First-principles data

Q: What does r2SCAN+D3(BJ) give for AuBr3 (P-1) (at 1.5 GPa) (remark: without LO-TO splitting)?
A: The highest zone-center phonon frequency is 253 cm⁻¹.

Task: estimate the PBEsol result for NaLiZnSiSe4 (Pc, #7) (remark: without LO-TO splitting).
Answer: highest zone-center phonon frequency 428 cm⁻¹

Task: estimate the r²SCAN result for ordered In0.2Al0.8P0.8As0.2 (R3m, #160) (-1% uniaxial strain along [1-100]) (remark: without LO-TO splitting).
Answer: highest zone-center phonon frequency 473 cm⁻¹

Task: estimate the PET-OMat-S+D3(BJ) (machine-learned potential) result for bismuthinite (Bi2S3) (Pnma, #62) (-2.4% uniaxial strain along [001], other dimensions held) (remark: without LO-TO splitting).
Answer: highest zone-center phonon frequency 300 cm⁻¹

Task: estimate the r2SCAN+D3(BJ) result for Ta2CSe2 (R-3m, #166) (remark: without LO-TO splitting).
Answer: highest zone-center phonon frequency 583 cm⁻¹

Task: estimate the SevenNet-l3i5 (machine-learned potential) result for Rb4OCl2 (I4/mmm, #139) (remark: without LO-TO splitting).
Answer: highest zone-center phonon frequency 240 cm⁻¹

Q: What does PET-OMat-S (machine-learned potential) give for ordered CdS0.4Se0.4Te0.2 (I-4m2, #119) (remark: without LO-TO splitting)?
A: The highest zone-center phonon frequency is 251 cm⁻¹.

Q: What does HSE06 give for Ca3Pd2 (Immm, #71) (remark: without LO-TO splitting)?
A: The highest zone-center phonon frequency is 206 cm⁻¹.